Calculated properties

compound, case, method, remark, surface-normal component of the infrared intensity per cell [km/mol]
α-cristobalite SiO2(101) with 4.9 single silanols per nm², "band of the C-C stretch of CH bonded to two C and Hf (the lower in wavenumber of 2 such; 2 modes per cell) at the reacting site after the step O-H* + HfCp2Cl2 → O-Hf(C5H5)2Cl* + HCl, 1.6 nm² cell", DFT-PBEsol, not checked against measurements; the product may have lower forms, 1.6